r2SCAN run on Gd3Ir(010) surface (space group Pnma), Gd termination above GdIr finished: isotropic part of the surface stress tensor (positive for tension) = 0.6 N/m
r2SCAN run on chromium tetraboride(110) surface (space group Immm), 2 B termination above Cr finished: WF = 5.3 eV
r²SCAN with HSE06 band edges run on monoclinic Ba2BiTaO6, Ti on the Ta site, under the most favorable growth conditions for the defect (remark: The perfect crystal gains by a distortion that a defect or a carrier set off in another calculation, so it is probably unstable at 0 K, and these numbers are for the undistorted form) finished: formation energy E_f of the defect with charge -1 for a Fermi level at the top of the valence band = 1.17 eV, formation energy E_f of the defect with charge -2 for a Fermi level at the top of the valence band = 4.37 eV
r²SCAN+rVV10 with HSE06 band edges run on Sr2MgSb2 (space group Cmc21), Sr vacancy, site 4a at 0 0.03 0, in the growth that favours it most finished: defect formation enthalpy with the Fermi energy at midgap = 1.58 eV